DFT results

r2SCAN+rVV10 gives monoclinic CrPSe₄ (C2/m, No. 12) a mh* along b of 0.64 m_e, a mh* (⊥ bc plane) of 1.1 m_e and a c-axis hole effective mass of 22 m_e.
r2SCAN+rVV10 predicts that Na3Y2ScSe6 (C2/m) has a mh* along b of 0.51 m_e, a hole effective mass along the a axis of 0.51 m_e and a hole effective mass mh* normal to the (001) plane of 3.4 m_e.
DFT-r2SCAN predicts that 2H-NaTaS₂ has a mh* (ab plane) of 0.78 m_e and a c-axis hole effective mass of 0.44 m_e.
r2SCAN+rVV10 predicts that orthorhombic Cs₂GeP₂ (Ibam, No. 72) has a c-axis hole effective mass of 0.60 m_e, a mh* along b of 1.4 m_e and a hole effective mass along the a axis of 1.8 m_e.